First-principles data

r2SCAN predicts that Y2BiO2 (I4/mmm) (uniaxial strain ∥ [100]: +2.4%) has a volume of 20.3 Å³/atom.
r2SCAN predicts that LaYSn2Sb2O12 (P31m) (+1.5% biaxial strain in the (0001) plane) has a volume of 14.0 Å³/atom.
rigid-ion Morse (force field) gives Ca2MnO3 (Immm) (uniaxial strain ∥ [010]: +2.4%) a volume of 13.0 Å³/atom.
r2SCAN+rVV10 gives Ca2Mo2NO5 (P4/mmm) a volume of 12.0 Å³/atom.